DFT results

TiRh6Al5 (space group Cmmm), (010) surface, 12.6 Å film; mBEEF; work function: 5.07 eV
MoPt2Cu (space group P4/mmm), (110) surface, 7.8 Å film; SOGGA; work function: 4.95 eV
RuZn$_{3}$(100) surface (space group No. 139), 5.6 Å film; GGA-PBEsol; work function: 4.59 eV
ZrIr$_{2}$Zn(110) surface (space group No. 225), 8.9 Å film; rev-vdW-DF2; work function: 4.64 eV